Calculated properties

Calculations on the niobium-carbon pair (Nb(Hf)–C(O)) in monoclinic hafnium(IV) oxide (charge +2, spin 1/2, on the O site with 3 Hf at a mean 2.08 Å, about C1 symmetry, nucleus: Hf with 7 O at 2.02 to 2.24 Å, 3.1 Å from the atom with the most spin) with HSE06 (remark: hardly checked against measurements for such a metal; the isotropic part lacks core polarization) yield an isotropic ¹⁷⁷Hf hyperfine coupling a of 29.6 MHz and an axial ¹⁷⁷Hf hyperfine coupling b (A∥ = a + 2b) of 2.09 MHz.
Calculations on the tungsten-magnesium pair (W(Hf)–Mg(Hf)) in ordered Hf0.5Zr0.5O2 (space group Pc, no. 7) (polar orthorhombic phase, Hf and Zr in alternate (001) planes, charge -2, spin 1, about C1 symmetry, nucleus: Hf with 7 O at 2.05 to 2.25 Å, 3.53 Å from the atom with the most spin) with PBEsol on HSE06 geometries (remark: hardly checked against measurements for such a metal; the isotropic part lacks core polarization) yield an isotropic ¹⁷⁷Hf hyperfine coupling a of 4.22 MHz and an axial ¹⁷⁷Hf hyperfine coupling b (A∥ = a + 2b) of 0.30 MHz.